| Crystal | Symmetry | System | Functional | Remark | Result |
|---|---|---|---|---|---|
| Ca2NiCu (11-20) surface | #160 | 8.1-Å-thick slab | WC | - | surface energy 1.1 J/m² |
| chalcopyrite AgAlS2 | - | Li incorporated on the Al sublattice, 1 of 10 replaced | WC | doubtful: it includes the strain energy of another functional's geometry | substitution energy 2.3 eV |
| GaAl6P6Sb | #8 | - | GGA-PBEsol | - | density of states within about 0.4 eV of the Fermi level 0.068 states/eV per atom |
| Cu14ZnGe | Amm2 | neutral Cu vacancy (site 2 of 7), 48-atom cell | GGA-PBEsol | - | density of states within about 0.4 eV of the Fermi level 0.315 states/eV per atom |
| BeCdSi2As4 | #82 | Au incorporated on the Cd sublattice, 1 of 4 replaced | r2SCAN+D3(BJ)+SOC | - | substitution energy 0.9 eV |
| Sr2Ir2CuSi3 (010) surface | #38 | 8.4-Å-thick slab | r2SCAN meta-GGA | - | work function 3.5 eV |
| Zr3N | R-3c | - | HSE06 hybrid DFT | - | density of states within about 0.2 eV of the Fermi level 0.602 states/eV per atom |
| CrCoTe2Br2 | #2 | - | rVV10 | - | mean distance from Cr to its 6 nearest neighbours 2.658 Å |